Simulation summary

Within SCAN, Ir is found to have a DOS within ~0.4 eV of E$_F$ of 0.792 states/eV per atom.
Within HSE, gold on the copper site (site 1 of 4) in hexagonal Cu$_{10}$Sn$_3$ (space group P6$_3$/m, no. 176) (1/20 substitution) is found to have an energy of substitution of -0.05 eV.
Within r²SCAN, the (100) surface of CsK2AsO4 (space group I-42m) (12.7 Å film) is found to have a surface energy per unit area of 0.36 J/m^2.
Within MACE-MPA-0+D3(BJ) (machine-learned potential), MgZn2Ga2O6 (space group Cm) is found to have an atomic volume of 11.3 A^3/atom.